Ni3InSnS2 (R-3m), zinc incorporated on the indium sublattice (Zn_{In}), 1 out of 4 by PBEsol+DMFT => maximum long-time d-shell magnetic moment in the paramagnetic phase 0.062 Bohr magnetons, highest instantaneous on-site magnetic moment of the d electrons 0.983 Bohr magnetons
Fe4MnSi7 (I4/mmm), mid pair by PBEsol+DMFT => maximum long-time d-shell magnetic moment in the paramagnetic phase 3.308 Bohr magnetons, highest instantaneous on-site magnetic moment of the d electrons 3.509 Bohr magnetons
FeNi2GeO6 (R3), neutral vacant germanium site (Va_{Ge}), 40-atom host supercell by PBEsol+DMFT => maximum long-time d-shell magnetic moment in the paramagnetic phase 4.701 Bohr magnetons, highest instantaneous on-site magnetic moment of the d electrons 4.731 Bohr magnetons
(001) TlFeBr3 surface (Pnma), 22.6 Å thick layer by PBEsol+DMFT => maximum long-time d-shell magnetic moment in the paramagnetic phase 3.883 Bohr magnetons, highest instantaneous on-site magnetic moment of the d electrons 3.899 Bohr magnetons
Ta5Si3N (P6_3/mcm), vanadium incorporated on the tantalum sublattice (17-fold site), doped with 10% vanadium by PBEsol+DMFT => maximum long-time d-shell magnetic moment in the paramagnetic phase 0.296 Bohr magnetons, highest instantaneous on-site magnetic moment of the d electrons 1.888 Bohr magnetons
Sr2RuZnO6 (C2/m), sodium incorporated on the strontium sublattice (Na_{Sr}), 1 out of 8 by PBEsol+DMFT => maximum long-time d-shell magnetic moment in the paramagnetic phase 1.400 Bohr magnetons, highest instantaneous on-site magnetic moment of the d electrons 2.080 Bohr magnetons
paramontroseite VO2 (Pnma) by PBEsol+DMFT => maximum long-time d-shell magnetic moment in the paramagnetic phase 0.696 Bohr magnetons, highest instantaneous on-site magnetic moment of the d electrons 1.586 Bohr magnetons
LiNiH3 (Pm-3m), F substituting for H, 1 in 24 by PBEsol+DMFT => maximum long-time d-shell magnetic moment in the paramagnetic phase 0.065 Bohr magnetons, highest instantaneous on-site magnetic moment of the d electrons 0.982 Bohr magnetons
Mo2WAl3O12 (C2/m) by PBEsol+DMFT => maximum long-time d-shell magnetic moment in the paramagnetic phase 0.310 Bohr magnetons, highest instantaneous on-site magnetic moment of the d electrons 1.580 Bohr magnetons, m*/m_band 1.483
IrPdSi2 (Pmc21), (010) surface, 12.1 Å film by PBEsol+DMFT => maximum long-time d-shell magnetic moment in the paramagnetic phase 0.020 Bohr magnetons, highest instantaneous on-site magnetic moment of the d electrons 0.783 Bohr magnetons, m*/m_band 1.006
MoPt2S5Te (Cm) by PBEsol+DMFT => maximum long-time d-shell magnetic moment in the paramagnetic phase 0.093 Bohr magnetons, highest instantaneous on-site magnetic moment of the d electrons 1.737 Bohr magnetons
Ba2LaTi2O7 (I4/mmm), neutral vacant barium site (Va_{Ba}), 24-atom host supercell by PBEsol+DMFT => maximum long-time d-shell magnetic moment in the paramagnetic phase 0.020 Bohr magnetons, highest instantaneous on-site magnetic moment of the d electrons 1.186 Bohr magnetons
LaMnAl3 (Pm-3m) by PBEsol+DMFT => maximum long-time d-shell magnetic moment in the paramagnetic phase 0.251 Bohr magnetons, highest instantaneous on-site magnetic moment of the d electrons 1.853 Bohr magnetons, m*/m_band 1.229
SrCu2As2, film with its surfaces parallel to the (100) planes, ca. 11 Å thick, in the ordered crystal's own setting, outermost Cu sites occupied by Ni by PBEsol+DMFT => maximum long-time d-shell magnetic moment in the paramagnetic phase 0.174 Bohr magnetons, highest instantaneous on-site magnetic moment of the d electrons 1.016 Bohr magnetons, m*/m_band 1.168
La2Rh4NiAs3 (C222), Au substituting for Rh (site 2 of 3), 1 in 12 by PBEsol+DMFT => maximum long-time d-shell magnetic moment in the paramagnetic phase 0.323 Bohr magnetons, highest instantaneous on-site magnetic moment of the d electrons 1.218 Bohr magnetons
ScBiFe2O6 (Amm2) by PBEsol+DMFT (remark: not the ground state) => maximum long-time d-shell magnetic moment in the paramagnetic phase 4.683 Bohr magnetons, highest instantaneous on-site magnetic moment of the d electrons 4.713 Bohr magnetons
RuI3 (R-3) by PBEsol+DMFT => maximum long-time d-shell magnetic moment in the paramagnetic phase 0.561 Bohr magnetons, highest instantaneous on-site magnetic moment of the d electrons 1.464 Bohr magnetons, m*/m_band 1.581
NbCo4Cu (F-43m) by PBEsol+DMFT => maximum long-time d-shell magnetic moment in the paramagnetic phase 0.448 Bohr magnetons, highest instantaneous on-site magnetic moment of the d electrons 1.759 Bohr magnetons
Ti7FeIn4N4 (C2/m), near pair by PBEsol+DMFT => maximum long-time d-shell magnetic moment in the paramagnetic phase 2.174 Bohr magnetons, highest instantaneous on-site magnetic moment of the d electrons 2.562 Bohr magnetons
MnFe3Ni2 (P4mm), platinum incorporated on the nickel sublattice (Pt_{Ni}) (next to 6 Fe, 4 Mn and 4 Ni), doped with 25% platinum by PBEsol+DMFT => maximum long-time d-shell magnetic moment in the paramagnetic phase 3.303 Bohr magnetons, highest instantaneous on-site magnetic moment of the d electrons 3.526 Bohr magnetons
(10-10) MgRh3In2 surface (P-3m1), 3.9 Å thick layer by PBEsol+DMFT => maximum long-time d-shell magnetic moment in the paramagnetic phase 0.250 Bohr magnetons, highest instantaneous on-site magnetic moment of the d electrons 1.128 Bohr magnetons, m*/m_band 1.366
MnSnSb2O8 (Cmmm), (010) surface, 6.8 Å film by PBEsol+DMFT (remark: not the ground state) => maximum long-time d-shell magnetic moment in the paramagnetic phase 4.832 Bohr magnetons, highest instantaneous on-site magnetic moment of the d electrons 4.849 Bohr magnetons
MnNi6Sb (P-6m2), silver incorporated on the nickel sublattice (Ag_{Ni}) (site 2 of 2), 1 out of 18 by PBEsol+DMFT (remark: not the ground state) => maximum long-time d-shell magnetic moment in the paramagnetic phase 3.705 Bohr magnetons, highest instantaneous on-site magnetic moment of the d electrons 3.828 Bohr magnetons
LiMnSb (P4/nmm) by PBEsol+DMFT => maximum long-time d-shell magnetic moment in the paramagnetic phase 4.732 Bohr magnetons, highest instantaneous on-site magnetic moment of the d electrons 4.761 Bohr magnetons